First-principles data

SrAg2 (Imma, orthorhombic) was studied in r2SCAN+rVV10, where its highest plasma frequency of any direction equals 4.97 eV and its difference between the highest and the lowest plasma frequency equals 0.85 eV.
Within r2SCAN+rVV10, Th3B2C3 (P2/m, monoclinic) is found to have a highest plasma frequency of any direction of 4.33 eV and a difference between the highest and the lowest plasma frequency of 2.20 eV.
HfTaPb5Te (P4/nmm, tetragonal) was studied in r2SCAN+rVV10, where its highest plasma frequency of any direction equals 5.28 eV and its difference between the highest and the lowest plasma frequency equals 4.01 eV.
HfCuSi2 (P4/nmm, tetragonal) was studied in r2SCAN+rVV10, where its highest plasma frequency of any direction equals 4.84 eV and its difference between the highest and the lowest plasma frequency equals 1.10 eV.
Within r2SCAN+rVV10, CaAu2 (Imma) is found to have a highest plasma frequency of any direction of 5.90 eV and a difference between the highest and the lowest plasma frequency of 1.32 eV.
Within r2SCAN+rVV10, Ir2Pt2Be5 (I4/mmm, tetragonal) is found to have a highest plasma frequency of any direction of 6.68 eV and a difference between the highest and the lowest plasma frequency of 3.64 eV.
HfTa2H4 (I41/a) was studied in r2SCAN+rVV10, where its highest plasma frequency of any direction equals 3.97 eV and its difference between the highest and the lowest plasma frequency equals 0.73 eV.
Within r2SCAN+rVV10, D022 hafnium trialuminide is found to have a highest plasma frequency of any direction of 5.18 eV and a difference between the highest and the lowest plasma frequency of 0.41 eV.
Within r2SCAN+rVV10, CaN2 (I4/mmm) is found to have a highest plasma frequency of any direction of 1.82 eV and a difference between the highest and the lowest plasma frequency of 0.93 eV.
Th2Pd2P (I4/mmm) was studied in r2SCAN+rVV10, where its highest plasma frequency of any direction equals 4.14 eV and its difference between the highest and the lowest plasma frequency equals 2.84 eV.
Within r2SCAN+rVV10, LaCu4PO (P-3m1, trigonal) is found to have a highest plasma frequency of any direction of 3.81 eV and a difference between the highest and the lowest plasma frequency of 3.05 eV.
Within r2SCAN+rVV10, YCoC (P42/mmc) is found to have a highest plasma frequency of any direction of 2.43 eV.
Within r2SCAN+rVV10, CaInN (Cmcm) is found to have a highest plasma frequency of any direction of 2.95 eV and a difference between the highest and the lowest plasma frequency of 2.24 eV.
La3Cu4P4O2 (I4/mmm, tetragonal) was studied in r2SCAN+rVV10, where its highest plasma frequency of any direction equals 3.23 eV and its difference between the highest and the lowest plasma frequency equals 2.21 eV.
Within r2SCAN+rVV10, Mg2Al2PbC2 (P-3m1, trigonal) is found to have a highest plasma frequency of any direction of 6.26 eV and a difference between the highest and the lowest plasma frequency of 5.25 eV.
Zr2PCl2 (P6_3/mmc, hexagonal) was studied in r2SCAN+rVV10, where its highest plasma frequency of any direction equals 3.40 eV and its difference between the highest and the lowest plasma frequency equals 2.92 eV.
6R-TaS2 (R3m) was studied in r2SCAN+rVV10, where its highest plasma frequency of any direction equals 4.22 eV and its difference between the highest and the lowest plasma frequency equals 3.69 eV.
Lu5Ni2Sb (I4/mcm, tetragonal) was studied in r2SCAN+rVV10, where its highest plasma frequency of any direction equals 2.34 eV and its ratio of the middle to the lowest plasma frequency equals 1.0.
Nb2BCl2 (P-3m1, trigonal) was studied in r2SCAN+rVV10, where its highest plasma frequency of any direction equals 4.85 eV and its difference between the highest and the lowest plasma frequency equals 4.27 eV.
Within r2SCAN+rVV10, Y4Ni2RuI2 (P-3m1, trigonal) is found to have a highest plasma frequency of any direction of 2.62 eV and a ratio of the middle to the lowest plasma frequency of 2.0.
Within r2SCAN+rVV10, Lu2ZrSb2 (P4/nmm) is found to have a highest plasma frequency of any direction of 3.78 eV and a ratio of the middle to the lowest plasma frequency of 2.4.
La2H5 (P6_3/mmc, hexagonal) was studied in r2SCAN+rVV10, where its highest plasma frequency of any direction equals 2.63 eV and its difference between the highest and the lowest plasma frequency equals 0.90 eV.
Within r2SCAN+rVV10, Li5Zn4Si4 (R3m) is found to have a highest plasma frequency of any direction of 4.10 eV and a difference between the highest and the lowest plasma frequency of 3.21 eV.
Within r2SCAN+rVV10, CrB-type niobium monoboride is found to have a highest plasma frequency of any direction of 5.31 eV and a difference between the highest and the lowest plasma frequency of 1.09 eV.